First-principles data

plutonium (Pu) (Fm-3m)
functional: MACE-MPA-0 (machine-learned potential)
remark: not the ground state
total energy with respect to the P21/m structure: 235.0 meV per atom